Calculated properties

Cs6RhPd23Te12 (Cm)
functional: r2SCAN meta-GGA
ΔEf: -0.48 eV/atom

Rh4VTiMg2 (Fd-3m, No. 227)
functional: DFT (PBEsol)
average volume per atom: 14.0 A^3/atom

Ti3B4C2 (R-3m, No. 166)
functional: r2SCAN meta-GGA
mass density: 4.25 g cm⁻³
formation energy ΔEcp relative to the most competing phases: 400 meV/atom
cohesive energy per atom: 6.57 eV/atom
electronic density of states at the Fermi level N(EF): 0.32 per eV per atom

Zr12Li23N23 (R3, No. 146), V_N⁰ defect
functional: r2SCAN meta-GGA
total magnetic moment difference (cell with one vacancy minus perfect cell): 0.00 Bohr magnetons

Re5Tc2CN2 (P-6m2)
functional: r2SCAN meta-GGA
shear elastic modulus: 230 GPa
Young's modulus E: 579 GPa

Hf12SrC3N12 (C2/m, No. 12)
functional: r2SCAN meta-GGA
net spin moment: 0.00 Bohr magnetons per atom

ThBaAs2 (R-3m, No. 166)
functional: r2SCAN meta-GGA
compression modulus: 61 GPa

Gd2S3 (Pnma)
functional: r2SCAN meta-GGA
remark: the magnetic order is undecided
net spin moment: 0.00 Bohr magnetons per atom

HfTaGa6 (P4/mmm)
functional: r2SCAN+rVV10
average volume per atom: 16.0 A^3/atom

SnMgLa2O6 (R-3, No. 148)
functional: HSE06 hybrid DFT
calculated Eg^dir: 6.09 eV

LiMg7GeV15O32 (Cm, No. 8)
functional: r2SCAN+U
average volume per atom: 10.6 A^3/atom

Cd6Te5S (Cm, No. 8)
functional: r2SCAN+rVV10
net spin moment: 0.00 Bohr magnetons per atom